Simulation summary

vdW-DF2 gives a neutral Co vacancy in MnCoGe (P31m) (27-atom cell) a density of states within about 0.4 eV of the Fermi energy of 0.746 states/eV per atom, a spin polarisation in the vicinity of the Fermi level of -18.90 %, a cell spin magnetic moment of 31.65 Bohr magnetons and a maximum site-projected spin moment of 2.990 Bohr magnetons.
vdW-DF-cx gives a (11-20)-oriented ScSe surface (P6_3/mmc, no. 194) (7.5 Å thick layer) a density of states within about 0.4 eV of the Fermi energy of 0.856 states/eV per atom.
r2SCAN gives In on the Sn site (InSn) (next to 3 Pd and 3 Rh) in La2Rh3PdSn2 (P3m1, no. 156) (substitution level 1/8) a density of states within about 0.4 eV of the Fermi energy of 0.560 states/eV per atom.
LDA predicts that Fe2Ir3RhPt3 (Cm) (remark: not the ground state) has a density of states within about 0.4 eV of the Fermi energy of 1.209 states/eV per atom, a spin polarisation in the vicinity of the Fermi level of 2.56 % and a maximum site-projected spin moment of 2.497 Bohr magnetons.